Calculations on a Zn atom (bonded to 4 O; 2.87 Å from the defect) at interstitial H (charge -1; as H on metal; nearest metals Ga at 1.6 Å, Zn at 2.9 Å, Ga at 3.2 Å, In at 3.2 Å and Ga at 3.3 Å) in amorphous InGaZnO4 with LAK on r2SCAN geometries (remark: such values missed their lab check; a learned potential made the glass; usually not the lowest form at this charge) yield a C_Q(⁶⁷Zn) of 14.1 MHz.